Calculated properties

Crystal & Method & Remark & Effective work function [eV] \\
\hline
crystalline NiRh on amorphous ZrO2 with 4.5 O/nm² between them & r2SCAN & a learned potential made the glass; this method failed its lab check & 5.219 \\
AlW/Al$_{2}$O$_{3}$ stack & r2SCAN & a learned potential made the glass; this method failed a lab check: effective work function on HfO₂ & 3.725 \\
crystalline Ni$_{3}$W/ZrO$_{2}$ stack, with 2 interfacial O atoms per nm² & r2SCAN & a learned potential made the glass; this method failed its lab check & 4.270 \\
crystalline TiWN$_{2}$/ZrO$_{2}$ stack & r2SCAN & a learned potential made the glass; this method failed its lab check & 3.822 \\
crystalline Pt/HfO$_{2}$ stack, with 4.5 interfacial O atoms per nm² & r2SCAN & a learned potential made the glass; this method failed its lab check & 6.191 \\
crystalline Zr3Ta on amorphous ZrO2 with 4.5 O/nm² between them & r2SCAN & a learned potential made the glass; this method failed its lab check & 3.639 \\
crystalline Pd on amorphous Al2O3 with 4.5 O/nm² between them & r2SCAN & a learned potential made the glass; this method failed its lab check & 6.151 \\
crystalline Mo$_{3}$TiN$_{4}$/Al$_{2}$O$_{3}$ stack, with 7 interfacial O atoms per nm² & r2SCAN & a learned potential made the glass; this method failed its lab check & 6.028 \\